First-principles data

Within DFT (PBEsol), Ge₂SiC (P3m1) is found to have an electronic density of states near the Fermi level (within about 0.2 eV) of 0.153 states/eV per atom and an average Fermi velocity of 4.151 10⁵ m/s.
Within DFT (PBEsol), an AlB₄As₅(112̄0) slab (R3m) (5.3-Å-thick slab) is found to have an electronic density of states near the Fermi level (within about 0.2 eV) of 0.281 states/eV per atom.